With DFT-r2SCAN, we obtain for Sc2Ir6C (Fm-3m, no. 225) a width of the hyperbolic range of photon energy of 0.00 eV, a chroma C* of 4, a lightness L* of 78, a redness a* of -1, a yellowness b* of -4 and a least plasma energy over polarisations of 4.92 eV.